[DFT-HSE06] InPuBr4 (#15): computed band gap = 2.42 eV
[r²SCAN+SOC] K3Na3VI8 (R-3m): orbital magnetic moment of vanadium with spins along c = 0.015 μB, mL(V) with spins along the a direction = 0.013 μB
[DFT-r2SCAN] Mn2Pt9Ag (P4/mmm): closest Mn–Pt contact distance = 2.74 Å, first-neighbor distance r(Pt–Pt) = 2.75 Å, closest Pt–Ag contact distance = 2.78 Å
[r²SCAN+rVV10 shifted to the HSE06 gap] Si6O7Cl10 (#11): refractive index at 589 nm at 15° to the c axis = 1.59, refractive index along the b axis at 589 nm = 1.60, n(589 nm) at 24° from the a axis = 1.67
[DFT-r2SCAN] Sc6SiSe2S3 (C2/m): density of states at the Fermi level = 0.43 per eV per atom
[r²SCAN+SOC] Rb5O2F (#63): valence-band spin-splitting energy = 0.00 meV, k-linear spin-splitting coefficient of the valence band = 0.00 eV Å, conduction-electron spin splitting = 0.00 meV, CB spin-splitting coefficient α = 0.00 eV Å
[DFT-r2SCAN] Sc2Pd3In2 (#166): resistivity–mean free path product along the worst axis = 30.7 ×10⁻¹⁶ Ω m²
[r²SCAN+rVV10] Cs2AcScTe4 (P2/m): avg. Bader charge (Cs) = 0.76 e, avg. Bader charge (Sc) = 1.74 e, avg. Bader charge (Ac) = 1.89 e, avg. Bader charge (Te) = -1.29 e
[DFT-r2SCAN] Ni2RhIr (#8): stiffness coefficient c11 = 430 GPa, stiffness coefficient c12 = 170 GPa, stiffness coefficient c13 = 89.3 GPa, stiffness coefficient c22 = 451 GPa, stiffness coefficient c23 = 216 GPa, stiffness coefficient c33 = 348 GPa
[r²SCAN+rVV10] Ba2MgSbAs (#36): bulk elastic modulus = 34 GPa
[r²SCAN+rVV10] Ba2YTe3 (C2/m): plasma frequency = 2.93 eV, Fermi velocity vF (rms) = 5.88 ×10⁵ m/s, ρλ = 34.2 ×10⁻¹⁶ Ω m², lowest Drude plasma frequency = 2.77 eV, Drude plasma energy (maximum over directions) = 3.02 eV, ρλ along the most favorable axis = 32.4 ×10⁻¹⁶ Ω m²
[DFT-r2SCAN] Mn5Rh6Sn (#71): density of states at the Fermi level = 0.43 per eV per atom
[DFT-r2SCAN] Ti3Sn (#139): colour parameter L* = 78, a* (CIELAB colour) = 0.00, b* = 3, C*ab = 3
[DFT-r2SCAN] LiMnTeO6 (P312): bare Drude plasma energy = 1.42 eV, minimum unscreened plasma energy over polarizations = 1.12 eV, lowest plasmon excitation energy = 1.18 eV, above-plasmon transparency window width = 0.30 eV, fraction of incident sunlight absorbed by an opaque specimen = 81 %, visible light transmission (VLT) through a 10 nm film = 92 %
[r²SCAN+U] Sr2NiRhO6 (P21/c): average Bader volume per Sr atom = 15.4 Å3, average Bader volume per Ni atom = 8.1 Å3, average Bader volume per Rh atom = 9.4 Å3, average Bader volume per O atom = 12.0 Å3
[DFT-HSE06] K3Zn2F8 (#166): computed band gap = 0.00 eV